Calculated properties

Compound; System; Functional; Bader charge of Be (ground state) [e]
aluminum nitride (AlN); silicon–beryllium complex (SiAl–BeAl), charge 0, atom: Be with 4 N at 1.79 to 2.01 Å, part of the defect; r2SCAN; 1.70